First-principles data

* iridium (Fm3̄m, No. 225), step edge parallel to [010] between (100) terraces, obtained from the unreconstructed stepped (501) surface with single-layer steps and 9.6 Å terraces: LDA on rescaled PBEsol geometries (remark: such dipoles came out smaller than the few measured ones) electric dipole moment of one repeat length of step (positive for work function change ΔΦ < 0) 0.258 D
* cleavage of the Si–O bond by H₂O₂ (O–O bond retained) in water for the Si(OH)₂F-OSiH₃ cluster model of SiO₂, associative attack at 1 molar etchant, with 3 more water molecules included explicitly: DLPNO-CCSD(T)/CBS//B3LYP-D4 plus ωB97M-V/SMD solvation (remark: this method missed its lab check; in ωB97M-V/SMD it lies below a neighboring minimum, so is no barrier from that side) G_rel of the Si–O bond-forming, H-transfer transition state TS1 (25 °C, zero at separated reactants) 58.7 kJ mol⁻¹
* AlN(101̄0) surface with every top-layer Al capped by one NH₂ and every top-layer N capped by one H, reaction N-H* + N-AlMeCl* → (N)2AlCl* + CH4 (later ligand exchange; following N-H* + AlMe2Cl → N-AlMeCl* + CH4; the grafted Al is bonded to one N and one NH2 of the surface), surface supercell of 0.93 nm²: ωB97M-V//r²SCAN+rVV10 (remark: not checked against measurements) ΔE_r at the best site identified, products at infinite separation 0.60 eV
* gas-phase dissociation InEtCl2⁺ → InEtCl + Cl⁺: ωB97M-V//ωB97X-D3(BJ) (remark: not checked against measurements) dissociation energy D_0 7.60 eV
* AlB2-type yttrium disilicide, DFT-r2SCAN optimised crystal structure: LAK + Boltzmann transport with a constant mean free path (remark: not checked against measurements; the lattice has imaginary phonons at 295 K in one or more functionals) orbital contribution to the transverse MR ratio (3-axis avg., B·λ = 100 T·nm) 1.2 %, orbital contribution to the transverse MR ratio (3-axis avg., B·λ = 1000 T·nm) 34 %, longitudinal orbital MR (three-axis average, field × mean free path = 100 T nm) 0.80 %, longitudinal orbital MR (three-axis average, field × mean free path = 1000 T nm) 18 %
* niobium (Im3̄m, No. 229), vacancy-assisted W migration, substituting for Nb, as a complex with a vacant Nb site: r²SCAN (remark: this method missed its lab check on differences between solutes) activation energy of diffusion with equilibrium vacancies 4.17 eV, activation energy of diffusion at a fixed vacancy concentration 1.38 eV
* Sb replacing Si at the Σ5 (310) symmetric tilt boundary about [001] in fluorite-structured NiSi₂, one impurity atom per 0.92 nm²: RPBE (remark: not checked against measurements; the fracture surfaces are metastable; the cut leaves faces that lie above the crystal's plain ones) Rice-Wang change in work of separation per solute atom, solute at its most stable site on either fracture surface (negative if embrittling) -1.48 eV
* w-Al₀.₈₃Sc₀.₁₇N:Ga with Ga at 33.3% of cation sites, zero stress, one Al₂₄Ga₁₆Sc₈N₄₈ SQS supercell, coherent switching path through the planar layered-hexagonal structure: HSE06 on r²SCAN+rVV10 geometries theoretical band-gap energy (at the transition state) 3.5 eV
* dissociation of adsorbed HF into F* and H* on Mo(110) at a F precoverage of 10.7 nm⁻², A = 1.12 nm²: rev-vdW-DF2 (remark: this method missed its lab check on clean surfaces' barriers; the layer has a lower arrangement that the search missed; the layer rearranges into a higher form than its reference, and a lower one may exist) E_TS(covered) − E_TS(clean), both relative to the gas phase 0.18 eV
* w-AlN:In with In at 16.7% of cation sites, fully relaxed, single Al₄₀In₈N₄₈ SQS: r²SCAN+rVV10 average effective coordination number of Al 4.0, mean bond length around Al 1.900 Å, average effective coordination number of In 4.0, mean bond length around In 2.115 Å, average effective coordination number of N 3.8, mean bond length around N 1.918 Å
* ruthenium aluminide (Pm3̄m, No. 221), P interstitial (Pᵢ), lowest-energy site, P coordinated by 2 Al and 4 Ru, relative to gas-phase P2: r²SCAN (remark: not checked against measurements) heat of solution without zero-point correction 1.83 eV, dissolution energy including zero-point vibrational energy 1.90 eV
* pristine tantalum (110) substrate, Cl atom (bonded to 3 Ta of the surface) of reacted HCl (split into Cl (on Ta) and H (on Ta)), adsorbate coverage of 0.81 per nm²: r²SCAN on r²SCAN+rVV10 geometries (remark: other products may be lower) atoms-in-molecules (AIM) charge on Cl in the ground state -0.72 e, Bader charge of Cl with the core hole (hole charge included) -0.17 e, gain in QTAIM electron population of the adsorbate due to the core hole (exaggerates the charge transfer) 0.45
* Ga₂O₃ in the amorphous phase, O atom (neighbours Ga at 1.90 Å (which has 4 O), Ga at 2.00 Å (4 O), Ga at 2.12 Å (4 O), Ga at 2.14 Å (5 O); 2.28 Å from the defect) at an O vacancy (charge 0; the missing O was bonded to 3 Ga; nearest metals Ga at 1.5 Å, Ga at 1.7 Å, Ga at 2.0 Å, Ga at 2.8 Å and Ga at 3.1 Å): LAK ΔSCF on r²SCAN geometries (remark: not checked against measurements; a learned potential made the glass) O 1s core-level binding energy shift relative to the O average in the defect-free film 0.63 eV
* bare (0001) surface of α-Al₂O₃, etch step *Al + *OH + HF(g) → *Al-F + H2O(g) (HF turning OH into H2O; once the site has reacted with 1 HF), cell area 1.37 nm²: HSE06-D3(BJ)//r²SCAN+rVV10 (remark: not checked against measurements; a barrierless path may exist; a higher saddle may lie on the way; a lower path may exist; a surface atom is also pulled from its site; the saddle covers only a later part of the step) intrinsic barrier from the adsorbed state 1.95 eV, saddle-point energy relative to the separated reactants 1.32 eV
* bare GaP(001)(2×4) mixed-dimer surface, reaction PH3(g) → PH2* + H* (dissociative adsorption; PH2 goes to the Ga atom and H to the P atom) at the two atoms of one dimer (bare Ga and bare P), surface supercell of 2.36 nm²: transition-state theory on r²SCAN+rVV10 (remark: this method missed its lab check on barriers) decadic logarithm of the rate per available site in 1/s, from the gas phase over the barrier, at 1 Torr and 400 °C 0.8, decadic logarithm of the rate per available site in 1/s, from the gas phase over the barrier, at 1 Torr and 550 °C 1.2, decadic logarithm of the rate per available site in 1/s, from the gas phase over the barrier, at 1 Torr and 700 °C 1.5, common logarithm of the rate constant in s⁻¹ for the adsorbed reactant to cross the barrier at 400 °C 6.0, common logarithm of the rate constant in s⁻¹ for the adsorbed reactant to cross the barrier at 550 °C 7.2, common logarithm of the rate constant in s⁻¹ for the adsorbed reactant to cross the barrier at 700 °C 8.0
* the reaction Al(CH3)2BrCl* → Al(CH3)BrCl* + CH3* on Al/Sc-terminated Al3Sc(111): harmonic transition-state theory on optB88-vdW//rev-vdW-DF2 (remark: the same calculation in rev-vdW-DF2 missed its lab check on barriers; only an estimate, as no saddle converged) log₁₀ of the forward rate constant k_f (s⁻¹) at 200 °C 5.5, log₁₀ of the forward rate constant k_f (s⁻¹) at 300 °C 6.6, log₁₀ of the forward rate constant k_f (s⁻¹) at 400 °C 7.3, log10 of the site-normalized backward rate constant in s⁻¹ at unit coverages, 300 °C 4.9
* amorphous InGaZnO₄ generated with a cooling rate of 270 K/ps, O atom (bonded to 1 Ga and 3 Zn; 2.97 Å from the defect) at interstitial H (charge -1; as H on metal; nearest metals Zn at 1.7 Å, In at 1.9 Å, Zn at 2.6 Å, Ga at 2.8 Å and Ga at 3.0 Å): r²SCAN (remark: such values missed their lab check; a learned potential made the glass; usually not the lowest form at this charge) ¹⁷O NMR quadrupolar coupling parameter C_Q -3.63 MHz, η (EFG) 0.14
* bare Cu(111) versus methylated amorphous SiO2 (a model of SiOCH), with 2.8 Si-CH3 and 1.4 OH per nm², initial uptake of bis(cyclopentadienyl)cobalt after the inhibitor acetylacetone (enol) (100 Pa; a layer with a one-molecule gap in each cell wherever it stays), precursor at 10 Pa: transition-state theory on rev-vdW-DF2//r²SCAN+rVV10 (no better than guessing on published processes) (remark: this method missed its lab check on sticking probabilities; first steps on ideal surfaces, not a film's selectivity; one patch of a glass that a learned potential made; the slab may have a lower form; this approach missed its lab check on selectivity; uptake on Cu(111) is rough) log10[uptake rate on Cu(111) / uptake rate on SiOCH] at 150 °C 10.5, log10[uptake rate on Cu(111) / uptake rate on SiOCH] at 250 °C 7.4, log10[uptake rate on Cu(111) / uptake rate on SiOCH] at 350 °C 5.4
* nonpolar o-phase (Pbcn) Hf₀.₅Zr₀.₅O₂ (111) film with 5 layers of metal ions and vacuum on both sides, indices defined for lattice constants 4.9, 5.7, 5.2 Å, hafnium and zirconium occupying alternate planes, double-sided adsorption with 2 H₂O per side in a 48 Å² cell: r²SCAN+rVV10 (remark: not checked against measurements; sensitive to the arrangement of H) mean Bader charge of the cations in cation layer 1 from the higher-vacuum-level face 2.66 e, mean Bader charge of the cations in cation layer 2 from the higher-vacuum-level face 2.68 e, mean Bader charge of the cations in cation layer 3 from the higher-vacuum-level face 2.68 e, mean Bader charge of the cations in cation layer 4 from the higher-vacuum-level face 2.68 e, mean Bader charge of the cations in cation layer 5 from the higher-vacuum-level face 2.66 e
* the reaction CH3C(C)CC(CH3)CHO* → CH3C(C)CC(CH3)CO* + H* on Ru(10-11): harmonic transition-state theory on optB88-vdW//rev-vdW-DF2 (remark: the same calculation in rev-vdW-DF2 missed its lab check on barriers) log₁₀ of the forward rate constant k_f (s⁻¹) at 200 °C 12.2, log₁₀ of the forward rate constant k_f (s⁻¹) at 300 °C 12.4, log₁₀ of the forward rate constant k_f (s⁻¹) at 400 °C 12.6, log10 of the site-normalized backward rate constant in s⁻¹ at unit coverages, 300 °C 7.3
* *Ta(CH₂)(CH₃)₂Cl₂ → *Ta(CH₃)₂Cl₂ + *CH₂ on the Al-terminated (110) facet of Al₃Ta: rev-vdW-DF2 (remark: this method puts whole depositions too far uphill) reaction energy relative to isolated adsorbed species, without coadsorbate interactions -0.58 eV
* (001) SnF₄, reaction Sn* + 4 F* + SiI4(g) → Sn vacancy + SnF3I(g) + SiFI3(g) at a top Sn atom (originally bonded to 6 F), cell area 1.65 nm²: r²SCAN+rVV10 (remark: this method missed its lab check on which materials etch) overall reaction energy per removed atom 3.24 eV
* a free-standing (-111) film of 5 cation layers cut from monoclinic (P21/c) HfO2, at -1.5% biaxial strain, bare: r²SCAN+rVV10 (remark: not checked against measurements) ⟨M–O⟩ bond length of 2-coordinated surface O atoms 1.96 Å, average net atomic charge (Bader) of surface oxygen with 2 cation neighbors -1.21 e, ⟨M–O⟩ bond length of 3-coordinated surface O atoms 2.11 Å, average net atomic charge (Bader) of surface oxygen with 3 cation neighbors -1.32 e, ⟨M–O⟩ bond length of 4-coordinated surface O atoms 2.17 Å, average net atomic charge (Bader) of surface oxygen with 4 cation neighbors -1.35 e
* electron ionization of gaseous IO with loss of a neutral iodine atom to leave O⁺ + 2e⁻: CCSD(T)//ωB97X-D3(BJ) (remark: not checked against measurements) thermochemical threshold at 0 K 15.73 eV